Simulation summary

Formula  Symmetry  System  Method  Remark  Result
Sc4Ni2In3Si  P2/m  -  DFT-r2SCAN  the magnetic order is undecided  net magnetic moment μ 0.02 μB per atom
Li4BaTe3  P4/mmm  -  r2SCAN+rVV10  -  calculated density 4.35 g/cm3; cohesive energy 3.42 eV/atom
CaTiP2O6  P-3m1  -  r2SCAN+U  -  net magnetic moment μ 0.00 μB per atom
Ag2CoGe2Te5  P21/c  -  r2SCAN+rVV10  the magnetic order is undecided  net magnetic moment μ 0.10 μB per atom
MnHf8B18  R-3m, No. 166  -  DFT-r2SCAN  -  bulk modulus K 246 GPa
Zn3Ba2Se5  Cmc21, No. 36  -  DFT-r2SCAN  -  atomic volume 29.2 A^3/atom
Li3NbO3  Pm  -  DFT-r2SCAN  -  formation energy from the elements -2.28 eV/atom
Ba2HfOS3  Pnnm  -  DFT-r2SCAN  -  calculated density 4.95 g/cm3; formation energy with respect to competing phases 290 meV per atom; cohesive energy 5.51 eV/atom
Li4AlBO2N2  Pmmn  -  DFT-HSE06  -  theoretical Eg (direct) 5.04 eV
Rh4MnY2B4  Fmmm, No. 69  double counting: fixed, bands: r2scan, kelvin: 600  r2SCAN+DMFT at 600 K with a fixed double counting  -  minimum of the magnetic-ion character at the VBM and at the CBM (DMFT, 0 if gapless or if the gap is set by a wide band) 0.00 %
Sn2Mo3Ti  P3m1, No. 156  -  DFT-r2SCAN  -  formation energy from the elements -0.08 eV/atom
GaInCu2S4  I-42m, No. 121  -  DFT-r2SCAN  -  calculated density 4.60 g/cm3; formation energy with respect to competing phases 3 meV per atom; cohesive energy 3.78 eV/atom
Heusler SnTiCo2  Fm-3m, No. 225  double counting: fixed, bands: r2scan, kelvin: 600  r2SCAN+DMFT at 600 K with a fixed double counting  -  minimum of the magnetic-ion character at the VBM and at the CBM (DMFT, 0 if gapless or if the gap is set by a wide band) 0.00 %
Cr2NbP2  P-3, No. 147  -  DFT-r2SCAN  -  atomic volume 16.6 A^3/atom
AlTi3P4  P3m1, No. 156  -  r2SCAN+rVV10  -  formation energy from the elements -0.99 eV/atom
Rh2GaFe3O9  R-3c, No. 167  -  r2SCAN+U  the magnetic order is undecided  net magnetic moment μ 0.33 μB per atom
Al2GaMnTi4  Pmmm, No. 47  -  DFT-r2SCAN  -  formation energy from the elements -0.38 eV/atom
Fe2ThSiC  Cmcm, No. 63  -  DFT-r2SCAN  -  atomic volume 14.9 A^3/atom
Ga2Co2Fe2NbZr  P-4m2, No. 115  (111) surface  r2SCAN+rVV10  -  surface energy 2.55 J/m2
NaScGe2S6  C2/c  -  r2SCAN+rVV10  -  calculated density 3.11 g/cm3; formation energy with respect to competing phases 52 meV per atom; cohesive energy 4.18 eV/atom
BaNaB11C  Imm2, No. 44  -  r2SCAN+rVV10  -  theoretical VBM–CBM gap 0.59 eV
Zr2GeO2  P-1  -  DFT-r2SCAN  -  atomic volume 15.5 A^3/atom
FeCmO3  R3c, No. 161  -  r2SCAN+U  -  atomic volume 11.8 A^3/atom
TaMgLu2O5N  P21, No. 4  -  r2SCANh  -  theoretical Eg (direct) 4.69 eV; theoretical band gap in the presence of spin-orbit coupling 4.55 eV; calculated density 9.36 g/cm3; formation energy with respect to competing phases 65 meV per atom